Calculated properties

AlB3Sb2As2 [Cm]
functional: AK13
directionally averaged hole effective mass (harmonic mean): 0.224 m0

YGa2AlAs4 [I-42m]
functional: HSE06
remark: doubtful
directionally averaged hole effective mass (harmonic mean): 0.527 m0

Pb2Zn3CdO6 [C2]
functional: PBEsol+D3(BJ)
directionally averaged hole effective mass (harmonic mean): 0.884 m0

Cd2MgZn3O6 [P1]
functional: LDA
directionally averaged hole effective mass (harmonic mean): 0.399 m0